DFT results

Q: What does r2SCAN molecular dynamics give for one impact of a neutral 35 eV Ar atom on non-crystalline SiO2 having 1.4 free OH groups per nm² of surface (normal incidence, impact line 0.34 Å from an O atom 0.6 Å below the top and 1.46 Å from a Si atom 1.2 Å below the top, slab at 0 K) (remark: the total energy wasn't well conserved; one trajectory, not a mean; a learned potential made the glass)?
A: The greatest recoil energy of any of the slab's O atoms is 17.12 eV, the greatest recoil energy of any of the slab's Si atoms is 2.05 eV and the greatest recoil energy of any of the slab's H atoms is 0.91 eV.